Computed values

Formula, Space group, Case, Method, Remark, Result
intermetallic ScAu2Zn2Ga, P-3m1, "(11-20) surface plane, 4.5 Å thick layer", PBEsol, -, density of states within about 0.2 eV of the Fermi energy 0.463 states/eV per atom
intermetallic Ir2CoNi, -, "slab model of the (100) surface, ca. 7 Å thick, outermost cobalt exchanged for platinum", r2SCAN, doubtful, work function Φ 5.43 eV
intermetallic Mg4In5Ga, P-1, -, r2SCAN, -, calculated bandgap energy 0.00 eV
YTaGe, P4/nmm, "(100) surface, 8.0 Å film", HSEsol+SOC, -, work function Φ 3.88 eV
intermetallic TaRuCo2, I4/mmm, "(100) surface plane, 3.7 Å thick layer", HSE06, -, density of states within about 0.2 eV of the Fermi energy 0.625 states/eV per atom; degree of spin polarisation around EF 25.47 %; max. atomic spin moment ms 1.857 Bohr magnetons
CaTi2Ir2, I4/mmm, -, HSEsol+SOC, -, density of states within about 0.2 eV of the Fermi energy 0.507 states/eV per atom
intermetallic Nb3Al5, P4/mmm, -, r2SCAN, -, a-axis length 3.961 angstrom; c 8.285 angstrom
Al4Hf2ZrC6, R3m, -, BEEF-vdW, -, density of states within about 0.4 eV of the Fermi energy 0.134 states/eV per atom